Computed values

ordered ZnSe0.25S0.75 (P-43m), As in an interstitial position (As_i), ordered alloy; DD-RSH-CAM; nearest-neighbour As–S distance, charge state +1: 2.27 Å; nearest-neighbour As–S distance, charge state 0: 2.15 Å; nearest-neighbour As–S distance, charge state -1: 2.22 Å
Janus monolayer SnSiS2 of SnS type with Si–S in the top sublayer and Sn–S in the bottom sublayer, uniform polarization reversal at fixed lattice; PBEsol (remark: not checked against measurements; the gap closes away from the polar form, so it's sensitive to the k-mesh); ferroelectric switching barrier: 416.12 meV per 4-atom cell
zinc-blende GaP (F-43m), N on P's site next to O on P's site, charge 0, Cs symmetry, local vibrational mode: the 2nd highest of 5; r2SCAN; kinetic energy distribution (KED) fraction for the N atom in the defect: 0.91; kinetic energy fraction of the mode localized on the larger contributor of the 2 Ga neighbors at 2.05 Å from the defect N: 0.02; mode KE fraction on one Ga at 2.05 Å from defect N (lower of 2 values): 0.02; tilt of the defect N atom's oscillation direction away from ⟨110⟩: 0 degrees
gas-phase dissociative ionization e⁻ + W(CO)5(thf) → W(CO)5⁺ + THF + 2 e⁻, thf: tetrahydrofuran; ωB97M-V//ωB97X-D3(BJ) (remark: not checked against measurements; far from the other functionals); thermochemical threshold at 0 K: 9.17 eV
baddeleyite (zirconium(IV) oxide), complex formed by a substitutional Sc impurity at the Zr site and H in an interstitial position (Sc_Zr–H_i), charge -1, spin 1/2, about C1 symmetry, nucleus: H with 1 O at 0.98 Å and 1 Sc at 2.27 Å, part of the defect, 2.6 Å from the atom with the most spin; r²SCAN on HSE06 geometries (remark: this charge is never the stable one); ¹H Fermi contact coupling: -2.00 MHz; axial component b of the ¹H hyperfine tensor (with A∥ = a + 2b): -3.15 MHz; atomic spin population (Voronoi partitioning): 0.049 electrons
m-hafnium(IV) oxide, complex formed by a substitutional In impurity at the Hf site and H in an interstitial position (In_Hf–H_i), charge -1, spin 1/2, about C1 symmetry, nucleus: Hf with 7 O at 2.07 to 2.25 Å, 3.2 Å from the atom with the most spin; DD-PBE0 on HSE06 geometries (remark: hardly checked against measurements for such a metal; this charge is never the stable one; the orbital term is left out, and may be large; the isotropic part lacks core polarization); Hf-177 isotropic HFCC: -17.2 MHz; axial part (A∥ − A_iso)/2 of the ¹⁷⁷Hf hyperfine tensor: 5.86 MHz
gas-phase abstraction Pt(MeCp)(CH3)3 + Br → Pt(MeCp)(CH2)(CH3)2 + HBr; PBE0-D3(BJ)//ωB97X-D3(BJ) (remark: the same calculation in ωB97M-V missed its lab check on transition metals' reaction enthalpies); 298 K reaction enthalpy: 44.5 kJ mol⁻¹
a-In–Ga–Zn–O with cation ratio In:Ga:Zn = 5:1:6, O atom (of a hydroxyl; neighbours Zn at 2.01 Å (which has 4 O), Zn at 2.08 Å (4 O), Zn at 2.14 Å (5 O); H at 0.974 Å; 0.97 Å from the defect) at interstitial H (charge +1; as a hydroxyl; nearest metals Zn at 2.5 Å, Zn at 2.5 Å, Zn at 2.5 Å, Zn at 2.6 Å and Zn at 2.8 Å), broadened by 1 eV, energy scale aligned to the experimental peak of ZnO; LAK with a full core hole on r²SCAN geometries (remark: not checked against measurements; a learned potential made the glass; includes a lasting rearrangement of the glass); absorption cross-section at the only O K-edge peak: 1.66 Mb
amorphous In-Ga oxide (In:Ga = 3:1), In atom (bonded to 5 O; 3.79 Å from the defect) at interstitial H (charge +1; as a hydroxyl; nearest metals Ga at 2.4 Å, In at 2.6 Å, In at 2.7 Å, In at 2.9 Å and In at 3.1 Å); r2SCAN (remark: not checked against measurements; a learned potential made the glass; without the cell's charged background, about 0.2 eV higher per unit of positive charge; with the core hole its sign may differ); In 1s XPS binding energy shift (initial-state approximation) referenced to the mean of all In sites in the defect-free film: -0.36 eV; ΔEB(In 1s, initial state) with respect to the same site in the defect-free cell: 0.01 eV
α-Al2O3 (R-3c), Na on Al's site, charge -1, spin 1/2, about C1 symmetry; r²SCAN on HSE06 geometries; spin population summed over all Al atoms: -0.01 electrons; spin population summed over all Na atoms: 0.01 electrons; spin population summed over all O atoms: 1.00 electrons
SiH3CH3 on a C54 TiSi2(131) surface terminated by both Si and Ti atoms (indexed with a < b < c); rev-vdW-DF2; ZPE change on adsorption: 0 eV; adsorbate net charge from Bader charge analysis: -0.51 e; ΔΦ upon adsorption (1 adsorbate per 1.11 nm²): -0.01 eV; largest harmonic frequency of the adsorbed species: 3021 1/cm
gas-phase reaction CH2CCHNCH2 → CH2CCH + CH2N; a collision-limit estimate on ωB97M-V//PBE0-D3(BJ) with Lindemann falloff (remark: not checked against measurements); log10(k_max / s⁻¹) at 300 °C in 100 Pa N2, with k_max an upper bound on the rate constant: -6.3
zinc-blende ZnS (F-43m), substitutional Ru impurity at the Zn site (Ru_Zn), best-case growth conditions for incorporation, μ_Ru = 0 eV and μ_Zn = -0.91 eV with the elemental standard states as zero; r²SCAN with HSE06 band edges (remark: not checked against measurements); defect formation energy of the +2 charge state for EF at the valence band edge: 0.34 eV; defect formation energy of the +1 charge state for EF at the valence band edge: 1.02 eV; defect formation energy of the 0 charge state for EF at the valence band edge: 2.49 eV; defect formation energy of the -1 charge state for EF at the valence band edge: 4.69 eV; defect formation energy of the -2 charge state for EF at the valence band edge: 8.56 eV; defect formation energy E^f for a mid-gap Fermi level: 2.49 eV
amorphous Ga2O3, O atom (bonded to 3 Ga; 3.15 Å from the defect) at an O vacancy holding two H (charge +2; as one H on metal and a hydroxyl; the missing O was bonded to 3 Ga; nearest metals Ga at 1.8 Å, Ga at 1.8 Å, Ga at 2.3 Å, Ga at 2.9 Å and Ga at 3.3 Å); LAK on r²SCAN geometries (remark: such values missed their lab check; a learned potential made the glass); C_Q(¹⁷O): 5.49 MHz
bare NiSi(010), in the setting Pnma, whose b is the shortest axis, F atom (in F4Ta; bonded to Ta, and to Si of the surface) of reacted TaF5 (split into F4Ta (on Si) and F (on Si)), coverage 0.89 per nm²; PBEsol ΔSCF on r²SCAN+rVV10 geometries (remark: its lab check passed, but had no case like this; the thin slab distorts; the surface is metastable, as it has a lower form; other products may be lower); F 1s BE (vs. EF, one-point calibration to experiment): 686.34 eV
a CuInP2S6-type monolayer of AgInP2Se6, relaxed from a polar start, dipole pointing down; r2SCAN (remark: the same calculation in r2SCAN+rVV10 missed its lab check; it has no polar well); Δz of the mobile cation above the central plane: 0.000 Å
TaAl3 (tantalum trialuminide) (I4/mmm), TiAl3-type (D022) structure, pulled in tension along [001] under a constant hydrostatic pressure of 8 GPa, other stresses allowed to relax, with stress and strain zeroed at the pressurized state; r2SCAN; enthalpy per atom at 1% tensile strain relative to zero strain: 1.5 meV per atom; enthalpy per atom at 2.5% tensile strain relative to zero strain: 9.1 meV per atom; enthalpy per atom at 5% tensile strain relative to zero strain: 35.2 meV per atom; enthalpy per atom at 7.5% tensile strain relative to zero strain: 76.5 meV per atom; enthalpy per atom at 10% tensile strain relative to zero strain: 131.0 meV per atom; enthalpy per atom at 12.5% tensile strain relative to zero strain: 196.6 meV per atom
RuAl (Pm-3m), La migration by the vacancy mechanism, starting from La on Ru's site and a vacancy of Ru, whose lowest pair has La moved to Al's site; RPBE on r²SCAN geometries (remark: the same calculation in r2SCAN missed its lab check; an upper bound); diffusion activation energy at constant vacancy concentration: 1.75 eV
second transition state in the aqueous cleavage of the Si-H bond of Si(SiH3)(OH)2-H (a cluster model of silicon) by HF2⁻ with NH4⁺, 3 further explicit waters, etchant at 1 mol/L, its parts already together, associative path; at this point: Si-H breaks and 2 H transfers; ωB97M-V/SMD//B3LYP-D4; Wiberg index of the scissile Si–H bond to the leaving group: 0.35; intrinsic atomic orbital partial charge on the central silicon atom: 1.44 e; leaving H atom charge (IAO): -0.29 e
the reaction Ni(CH2CHCH2)* → Ni(CH2CHCH)* + H* on Ni(111); rev-vdW-DF2 (remark: this method puts whole depositions too far uphill); energy of reaction with all species adsorbed separately: -0.08 eV
Si (elemental silicon), complex formed by Zn on a lattice site and Zn on a lattice site (Zn_Si–Zn_Si), most favourable atomic arrangement for each defect charge; HSE06; (-1/-2) charge transition level above the VBM at -1.5% hydrostatic volume change: 0.586 eV; (-1/-2) charge transition level above the VBM at +1.5% hydrostatic volume change: 0.577 eV; charge transition level ε(-1/-2) relative to the VBM at -2% biaxial strain in the (001) plane, most favorable defect orientation: 0.557 eV; charge transition level ε(-1/-2) relative to the VBM at +2% biaxial strain in the (001) plane, most favorable defect orientation: 0.445 eV; defect level E(-1/-2) − Ev in the most stable orientation, uniaxially stressed along [110] to -1% strain: 0.519 eV; defect level E(-1/-2) − Ev in the most stable orientation, uniaxially stressed along [110] to +1% strain: 0.573 eV
reaction Si2H6* → 2 SiH3* on Si-terminated tetragonal MoSi2(112) precovered with 1.8 C6H6 per nm², supercell area of 1.65 nm²; optB88-vdW//rev-vdW-DF2 (remark: the same calculation in rev-vdW-DF2 missed its lab check on clean surfaces' barriers; an adsorbed state may be short-lived); reverse activation energy relative to the separately adsorbed products: 1.84 eV
one excess Pt atom in hydrogenated a-SiCN at 39 at.% H, averaged over the lowest-energy site in each cell; r²SCAN+rVV10 on r²SCAN geometries (remark: not checked against measurements; the glass is a bond-switching model); transition level (0/2+) above Ev: 0.44 eV; acceptor level (1-/0) above Ev: 3.03 eV
tin cluster containing 6 atoms, supported on platinum(111), lowest-energy structure found, unreacted with the surface; r²SCAN+rVV10 (remark: this method missed its lab check; a larger cell may hold a lower, longer shape; the program warned about an electronic state); cluster binding energy per atom vs. separated adatoms on the surface (positive = bound): -0.43 eV; E_(N−1) + E1 − EN (adsorbed clusters and isolated adatom): -1.13 eV; per-atom atomization energy of the supported cluster, to free atoms and the bare surface: 5.01 eV; dissociation energy into adsorbed 4-atom and 2-atom clusters: -1.35 eV; dissociation energy into adsorbed 3-atom and 3-atom clusters: -1.45 eV
fluorine-terminated rutile GeO2(110), terminal F 5.6 nm⁻², bridging F 5.6 nm⁻², etch step *GeF + HCl(g) → *GeF-Cl + H (on 1 O) (HCl splitting its H-Cl bond), cell area 1.07 nm²; r²SCAN+rVV10 (remark: not checked against measurements; other bonds change too; sensitive to the slab's thickness); product energy relative to the separated reactants: 1.53 eV
InP (indium monophosphide), complex formed by P on the In site and an In vacancy (P_In–V_In), charge 0, spin 1/2, about Cs symmetry, nucleus: In with 4 P at 2.55 to 2.57 Å, 2.55 Å from the atom with the most spin; r²SCAN on HSE06 geometries (remark: a lower, rearranged state exists); atomic spin population (Voronoi partitioning): 0.000 electrons
ZrSiO4 (zirconium(IV) silicate) (I4_1/amd), H in an interstitial position (H_i), charge 0, spin 1/2, about C1 symmetry, nucleus: O with 1 Si at 1.61 Å and 2 Zr at 2.19 Å, 2.19 Å from the atom with the most spin; HSE06 (remark: this charge is never the stable one); ¹⁷O isotropic hyperfine coupling constant: 5.32 MHz; anisotropic ¹⁷O hyperfine coupling constant b (A∥ = a + 2b): -2.24 MHz; atomic spin population (Voronoi partitioning): 0.046 electrons; spin-up minus spin-down s occupation in the atom's PAW sphere: -0.001 electrons; p contribution to the site's PAW-sphere spin magnetisation: 0.003 electrons
bare β-Si3N4(0001) slab, etch step *Si + *NH2 + HBr(g) → *Si-Br + NH3(g) (HBr turning NH2 into NH3; once the site has reacted with 2 HBr), cell area 1.50 nm²; HSE06-D3(BJ)//r²SCAN+rVV10 (remark: not checked against measurements; a ligand bridges two atoms, which the equation doesn't show; includes a rearrangement after desorption; the surface is metastable, as it has a lower form); desorption energy E_des of the volatile product: 2.11 eV
HfSiO4 (hafnium(IV) silicate) (I4_1/amd), complex formed by a substitutional La impurity at the Hf site and Si on the Hf site (La_Hf–Si_Hf), charge -2, spin 1/2, about C1 symmetry, nucleus: O with 1 Si at 1.59 Å and 1 Hf at 2.09 Å, 2.66 Å from the atom with the most spin; HSE06; smallest-magnitude principal value of the ¹⁷O hyperfine tensor: -74.4 MHz; ¹⁷O A-tensor eigenvalue of intermediate magnitude: -74.5 MHz; principal component of A(¹⁷O) with the largest absolute value: -92.9 MHz; core correction A1c to the ¹⁷O Fermi-contact hyperfine coupling: 3.66 MHz
a Si vacancy near the interface of HfO2 on Si(001), 0.3 Å into the Si from interface 2, the lower (001) face of Si against HfO2, at a site bonded to 2 O + 2 Si; HSE06 (remark: one site in one model); spin-only total magnetic moment of the supercell, charge state 0: 0.00 μB; shortest O-Si distance across the vacancy in charge state 0: 1.65 Å
elementary step CH3CH2I* → CH3CHI* + H* on CO-covered Ru(0001) with 9.8 preadsorbed CO per nm², supercell area of 1.02 nm²; RPBE//rev-vdW-DF2 (remark: further bonds break past the saddle; the reactant is unbound in this method, so this means little); activation energy from the adsorbed reactant: 1.74 eV
TaN (tantalum(III) nitride) (P-6m2), dissolved Hf, rich limits from the elemental reference phases or the onset of spontaneous vacancy formation, neglecting secondary compound phases; PBEsol on r²SCAN geometries (remark: the same calculation in r2SCAN missed its lab check); activation energy for Ta-vacancy-mediated diffusion at equilibrium under Ta-rich conditions, referenced to the most stable site: 7.23 eV; equilibrium activation energy for diffusion by the Ta vacancy mechanism, relative to its most stable site (N-rich limit): 4.56 eV